formula, symmetry, case, method, remark, result
CmCd3O4, Pm-3m, -, HSE06, -, polycrystalline transverse sound velocity 2.304 km s⁻¹; θ_D from elastic constants 317.0 K
TlLu3C, Pm-3m, "Si_C, 1 in 8", GGA-PBEsol, doubtful, density of states within about 0.4 eV of the Fermi energy 0.345 states/eV per atom
LiSb3O4Cl2, Amm2, -, PBEsol+D3, -, CBM effective mass 0.53 m0
Al2In3AsSb4, I-4m2, -, HSE06, -, computed bandgap 0.71 eV